Computed values

When the In_Hf–Si_Hf complex in monoclinic hafnia [#14] (charge 0, spin 1/2, about C1 symmetry, nucleus: O with 1 Si at 1.83 Å and 2 Hf at 2.11 Å, 2.48 Å from the atom with the most spin) is calculated with r2SCAN on HSE06 geometries (remark: a lower, rearranged state exists; in a test radical the isotropic part was over 25% off the all-electron value), the isotropic part of the ¹⁷O hyperfine tensor is -4.03 MHz and the axial component of the ¹⁷O hyperfine tensor, (A∥ − A_iso)/2 is -4.10 MHz. We ran DFT-HSE06 on the Oᵢ–Oᵢ complex in cubic yttria [#206] (charge +1, spin 1/2, about C1 symmetry, nucleus: O with 1 O at 1.32 Å and 3 Y at 2.33 to 2.64 Å, 1.32 Å from the atom with the most spin) and found that its isotropic part of the ¹⁷O hyperfine tensor is -30.7 MHz, its axial component of the ¹⁷O hyperfine tensor, (A∥ − A_iso)/2 is -66.9 MHz, its ¹⁷O nuclear quadrupole coupling e²Qq/h is -15.0 MHz, its EFG asymmetry parameter η is 0.86, its Voronoi spin population of the atom is 0.374 electrons and its PAW-sphere s spin population of the atom is 0.006 electrons. We ran DFT-HSE06 on Hg_Si in alpha-quartz silicon dioxide [#154] (charge +1, spin 3/2, about C1 symmetry, nucleus: O with 2 Si at 1.60 to 1.62 Å, 2.54 Å from the atom with the most spin) (remark: a lower, rearranged state exists; the ground state is unsure) and found that its isotropic part of the ¹⁷O hyperfine tensor is -6.19 MHz, its axial component of the ¹⁷O hyperfine tensor, (A∥ − A_iso)/2 is -1.99 MHz, its ¹⁷O nuclear quadrupole coupling e²Qq/h is -5.26 MHz, its EFG asymmetry parameter η is 0.28, its Voronoi spin population of the atom is 0.032 electrons and its PAW-sphere s spin population of the atom is 0.002 electrons. We ran DFT-HSE06 on Cu on La's site in hexagonal La2O3 [P-3m1] (charge +1, spin 1/2, about C1 symmetry, nucleus: O with 4 La at 2.37 to 2.45 Å, 2.92 Å from the atom with the most spin) (remark: a lower, rearranged state exists) and found that its isotropic part of the ¹⁷O hyperfine tensor is -3.57 MHz, its axial component of the ¹⁷O hyperfine tensor, (A∥ − A_iso)/2 is -5.10 MHz, its ¹⁷O nuclear quadrupole coupling e²Qq/h is -0.80 MHz, its EFG asymmetry parameter η is 0.28, its Voronoi spin population of the atom is 0.027 electrons and its PAW-sphere s spin population of the atom is 0.001 electrons.